Computed values

Calculations on H-decorated O vacancy near the interface of amorphous HfO2 on amorphous In3GaZn2O8 (0.8 Å deep in a-HfO2, measured from interface 1) with TASK (remark: one site in one model; the passivant doesn't stay bonded at the defect; the defect moves or rebonds away from this site; the same calculation in HSE06 missed its lab check) yield a trap energy E_T − E_V for the +3/+1 transition, with respect to the a-In3GaZn2O8 valence band of 2.01 eV.
Calculations on defect complex of W_In and H near the interface of amorphous Al2O3 on amorphous In3GaZn2O8 (0.3 Å deep in a-In3GaZn2O8, measured from interface 1) with HSE06 (remark: one site in one model; a metastable level; the glass itself may hold the carrier; this method missed its lab check) yield a trap energy E_T − E_V for the +3/+2 transition, with respect to the a-In3GaZn2O8 valence band of 2.23 eV.